DFT results

When intermetallic Zr5Fe4Co (space group P4/mmm) is calculated with r2SCAN meta-GGA, the electrons per atom (filled shells, Zr 4d) is 3.2, the band centre from the Fermi level (filled shells, Zr 4d) is -2.21 eV, the electrons per atom (filled shells, Fe 3d) is 6.9, the band centre from the Fermi level (filled shells, Fe 3d) is -1.64 eV, the electrons per atom (filled shells, Co 3d) is 7.8 and the band centre from the Fermi level (filled shells, Co 3d) is -2.38 eV.

We ran r2SCAN+rVV10 on cesium silver tin chloride (Cs3AgSn2Cl9) (space group P-3m1) and found that its electrons per atom (filled shells, Cs 5p) is 6.0, its band centre from the Fermi level (filled shells, Cs 5p) is -8.38 eV, its electrons per atom (filled shells, Ag 4d) is 9.8, its band centre from the Fermi level (filled shells, Ag 4d) is -3.28 eV, its electrons per atom (filled shells, Sn 5s) is 1.7 and its band centre from the Fermi level (filled shells, Sn 5s) is -5.77 eV.

When cesium lead neptunium oxide (CsPbNpO6) (space group Imma) is calculated with r2SCAN meta-GGA, the electrons per atom (filled shells, Np 6d) is 1.7, the band centre from the valence band top (filled shells, Np 6d) is -3.27 eV, the electrons per atom (filled shells, Np 5f) is 3.5, the band centre from the valence band top (filled shells, Np 5f) is -2.07 eV, the electrons per atom (filled shells, O 2p) is 4.6 and the band centre from the valence band top (filled shells, O 2p) is -2.01 eV.

When Cu2CoMn3(PO4)6 (space group P1) is calculated with r2SCAN+U, the electrons per atom (filled shells, Cu 3d) is 9.1, the band centre from the valence band top (filled shells, Cu 3d) is -4.31 eV, the electrons per atom (filled shells, Co 3d) is 6.7, the band centre from the valence band top (filled shells, Co 3d) is -5.41 eV, the electrons per atom (filled shells, Mn 3d) is 4.8 and the band centre from the valence band top (filled shells, Mn 3d) is -4.66 eV.

We ran r2SCAN meta-GGA on Ca2Zn4Ge3Si (space group P-4m2) and found that its electrons per atom (filled shells, Zn 3d) is 10, its band centre from the Fermi level (filled shells, Zn 3d) is -8.04 eV, its electrons per atom (filled shells, Ge 4s) is 1.7, its band centre from the Fermi level (filled shells, Ge 4s) is -8.99 eV, its electrons per atom (filled shells, Ge 4p) is 4.0 and its band centre from the Fermi level (filled shells, Ge 4p) is -3.23 eV.

We ran r2SCAN+rVV10 on C4H8MoNO3S2 (space group P2_1) and found that its electrons per atom (filled shells, C 2p) is 2.6, its band centre from the valence band top (filled shells, C 2p) is -5.77 eV, its electrons per atom (filled shells, O 2p) is 4.4, its band centre from the valence band top (filled shells, O 2p) is -4.09 eV, its electrons per atom (filled shells, S 3p) is 4.4 and its band centre from the valence band top (filled shells, S 3p) is -1.77 eV.

We ran r2SCAN meta-GGA on MoPt6Ag (space group P4/mmm) and found that its electrons per atom (filled shells, Mo 4d) is 5.0, its band centre from the Fermi level (filled shells, Mo 4d) is -3.65 eV, its electrons per atom (filled shells, Pt 5d) is 8.9, its band centre from the Fermi level (filled shells, Pt 5d) is -3.56 eV, its electrons per atom (filled shells, Ag 4d) is 9.8 and its band centre from the Fermi level (filled shells, Ag 4d) is -4.35 eV.

When Ag2TiF6 (space group P42/mnm) is calculated with r2SCAN meta-GGA, the electrons per atom (filled shells, Ag 4d) is 9.9, the band centre from the valence band top (filled shells, Ag 4d) is -0.69 eV, the electrons per atom (filled shells, Ti 3d) is 1.7, the band centre from the valence band top (filled shells, Ti 3d) is -5.28 eV, the electrons per atom (filled shells, F 2p) is 5.6 and the band centre from the valence band top (filled shells, F 2p) is -4.19 eV.

We ran r2SCAN meta-GGA on intermetallic In6Sn (space group R-3) and found that its electrons per atom (filled shells, Sn 5p) is 2.4 and its band centre from the Fermi level (filled shells, Sn 5p) is -2.90 eV.

We ran r2SCAN+rVV10 on NaPbBi (space group Cmc21) and found that its electrons per atom (filled shells, Pb 6s) is 1.8, its band centre from the Fermi level (filled shells, Pb 6s) is -8.40 eV, its electrons per atom (filled shells, Pb 6p) is 2.4, its band centre from the Fermi level (filled shells, Pb 6p) is -2.51 eV, its electrons per atom (filled shells, Bi 6s) is 1.8 and its band centre from the Fermi level (filled shells, Bi 6s) is -10.83 eV.

When intermetallic Mg4NiAu3 (space group P4/mmm) is calculated with r2SCAN meta-GGA, the electrons per atom (filled shells, Ni 3d) is 9.1, the band centre from the Fermi level (filled shells, Ni 3d) is -1.45 eV, the electrons per atom (filled shells, Au 5d) is 9.8 and the band centre from the Fermi level (filled shells, Au 5d) is -5.12 eV.

We ran r2SCAN meta-GGA on lanthanum rhodium boride (La5Rh15B4) (space group P4/mmm) and found that its electrons per atom (filled shells, B 2p) is 2.4 and its band centre from the Fermi level (filled shells, B 2p) is -4.15 eV.